crystal & space group & theory & bulk modulus [GPa] \\
\hline
AgCuZn4 & C2/m & PET-OMat-S (machine-learned potential) & 91 \\